Computed values

monoclinic hafnium oxide (P21/c), substitutional bromine impurity at the oxygen site, charge +3, on the O site with 3 Hf at 2.04 to 2.14 Å, atom: Br with 2 O at 2.00 to 2.06 Å and 8 Hf at 2.55 to 3.51 Å, part of the defect / PBEsol ΔSCF on r²SCAN geometries (remark: such values missed their lab check, which had only other elements) / Br 3d core-level shift with respect to Br_O in the +1 charge state: 2.00 eV
interstitial H in amorphous In-Ga oxide (In:Ga = 3:1), 180-atom sample no. 1, Fermi level at the conduction band minimum, against ½H2 / HSE06 hybrid DFT (remark: a learned potential made the glass; not checked against measurements; includes a lasting rearrangement of the glass) / E_form at the most stable site (OH beside 2 trapped e⁻, q = -1): -0.21 eV